compound	system	theory	remark	In 3d binding energy shift with respect to the pristine bulk [eV]
zinc blende InP	Va_In, charge -3, atom: In with 4 P at 2.52 to 2.60 Å, 4.0 Å from the defect	PBEsol ΔSCF on r²SCAN geometries	such values missed their lab check, which had only other elements; one k-point can split like atoms by about 0.3 eV	-0.81